monoclinic Ni2FeCa4C5 (space group C2/m, #12) by HSE06 => calculated band gap 0.00 eV
monoclinic ZrRbCsO3 (space group C2/c, #15) by r2SCAN => field gradient Vzz (Cs) -10.0 ×10²¹ V/m², field gradient's asymmetry (Cs) 0.85, quadrupole coupling size (Cs) 0.831 MHz, highest NQR line (Cs) 0.164 MHz, field gradient Vzz (Rb) 5.41 ×10²¹ V/m², field gradient's asymmetry (Rb) 0.83